First-principles data

PBEsol run on FrSbO₃ (space group No. 148), point defect Cl_O, 1 in every 18 substituted finished: a = 5.515 Å, unit-cell parameter c = 27.92 Å, ⟨d⟩ from the doped site to its 2 NNs = 2.877 Å, relative change in volume per atom = 6.720 %
r2SCAN run on Sc12ZrIn3 (space group P4/mmm), Ga substituting for In (site 2 of 2), 1 in 6 finished: a = 4.504 Å, unit-cell parameter c = 18.31 Å, ⟨d⟩ from the doped site to its 12 NNs = 3.169 Å, relative change in volume per atom = -1.114 %
r2SCAN run on AgLaCaSe₃ (space group No. 11), point defect As_Se (next to 1 Ag), 1 in every 12 substituted finished: a = 8.593 Å, lattice constant b = 4.171 Å, unit-cell parameter c = 9.308 Å, mean separation between the doped site and its nearest neighbour (NN) = 2.578 Å, relative change in volume per atom = 0.604 %
r2SCAN run on Ta (space group No. 229), point defect Re_Ta, 1 in every 32 substituted finished: a = 3.298 Å, ⟨d⟩ from the doped site to its 8 NNs = 2.789 Å, relative change in volume per atom = -0.714 %